First-principles data

ErAs (100) [Fm-3m] deposited on V₈N (100) [P4₂/mnm], coincidence cell 2
functional: r²SCAN+rVV10
ideal work of separation: 2.79 J m⁻²
closest atomic contact across the interface: 2.43 Å
contact potential difference Φ(film) − Φ(substrate): -0.762 eV

Cu (100) [Fm-3m] deposited on Ba₅Sb₄ (100) [Cmce]
functional: r²SCAN+rVV10
remark: this method failed a lab check: work of separation
ideal work of separation: 1.64 J m⁻²

Ta₂AlC (0001) [P6₃/mmc] deposited on NbN (10-11) [P-6m2]
functional: r²SCAN+rVV10
ideal work of separation: 4.59 J m⁻²
closest atomic contact across the interface: 2.38 Å
contact potential difference Φ(film) − Φ(substrate): 1.40 eV

ZnS (0001)A [P6₃mc] [4H polytype] deposited on Xe (111) [Fm-3m]
functional: r²SCAN+rVV10
ideal work of separation: 0.113 J m⁻²
closest atomic contact across the interface: 3.81 Å
interface dipole: 0.175 eV